First-principles data

Within DD-RSH-CAM, a substitutional Pd impurity at the Y site in yttrium aluminum nitride (YAl3N4) (space group Cm) (an ordered alloy) is found to have a ZPL (h⁺ capture at q = -1) of 2.22 eV, a Franck–Condon shift for hole capture at charge -1 of 0.52 eV, a mean energy of the phonons coupled to hole capture by a centre of charge -1 of 72 meV, a Huang–Rhys factor (lower bound) for hole capture in the -1 charge state of 7.1, a ΔEb (classical, nonradiative hole capture, q = -1) of 1.41 eV and a vertical emission energy for radiative hole capture by the -1 state of 1.70 eV.

Within r2SCAN+rVV10 with HSE06 band edges, a substitutional Au impurity at the Al site in indium aluminum arsenide (In3AlAs4) (space group P-43m) (an ordered alloy) (remark: a lower state may be missing) is found to have a ZPL (h⁺ capture at q = -1) of 0.52 eV.

Within hybrid DFT (HSE06), a substitutional Ba impurity at the Zn site in zinc-blende ZnS (remark: a charge may not be stable) is found to have a 0–0 transition energy for electron capture starting from charge state +1 of 3.16 eV, a reorganization energy for electron capture by the q = +1 defect of 0.72 eV, an avg. phonon energy (e⁻ capture at q = +1) of 26 meV, a Huang–Rhys factor (lower bound) for electron capture in the +1 charge state of 27.2, a classical activation energy for non-radiative electron capture by a centre of charge +1 of 2.06 eV and a luminescence band maximum for radiative capture of an electron by the defect with charge +1 of 2.44 eV.

Within DD-RSH-CAM, a substitutional Pt impurity at the Al site in indium aluminum arsenide (InAl3As4) (space group P-43m) (an ordered alloy) is found to have a 0–0 transition energy for electron capture starting from charge state 0 of 1.24 eV, a reorganization energy for electron capture by the q = 0 defect of 0.17 eV, an avg. phonon energy (e⁻ capture at q = 0) of 25 meV, a Huang–Rhys factor (lower bound) for electron capture in the 0 charge state of 7.0, a classical activation energy for non-radiative electron capture by a centre of charge 0 of 1.64 eV and a luminescence band maximum for radiative capture of an electron by the defect with charge 0 of 1.07 eV.